Computed values

When a neutral tungsten interstitial (W$_{\mathrm{i}}$) in TaW$_2$MoSe$_8$ (Pmm2, no. 25) (24-site supercell) is calculated with r2SCAN+rVV10 (remark: doubtful: the cells may differ in a second way, such as a distortion that only some of them made, so their differences needn't come from the stated change), the largest shift of a host atom is 1.001 Å.
We ran DFT (PBE) on carbon incorporated on the nitrogen sublattice (CN) (4-fold site) in Zr$_3$N$_2$O$_3$ (Cmc2$_1$, no. 36) (doped with 25% carbon) (remark: doubtful) and found that its computed gap between filled and empty levels is 0.307 eV.
When the (010) surface of CsBaI3 (Pnma) (7.9 Å film) is calculated with DFT (PBEsol), the surface energy is 0.22 J/m2.
When HfTa$_2$Ge$_4$Si$_2$ (P2, no. 3) is calculated with SCAN (remark: doubtful: it includes the strain energy of another functional's geometry), the formation energy is -0.35 eV/atom.